Calculated properties

| compound | space group | theory | remark | result |
|---|---|---|---|---|
| Tb2Fe3GaSn4 | No. 36 | GGA-PBE | - | a 4.212 Å; unit-cell edge length b 26.51 Å; c-axis lattice parameter 7.232 Å |
| SrPbHf2O6 | I-42m | WC | doubtful | harmonic mean of the directional hole effective masses 1.701 m_e |
| TaTiV2O8 | No. 8 | r2SCAN+D3(BJ) | - | calculated band gap E_g 0.00 eV |
| LiZnF3 | Pnma | GGA-PBEsol | - | Debye temperature derived from elastic moduli 436.1 K |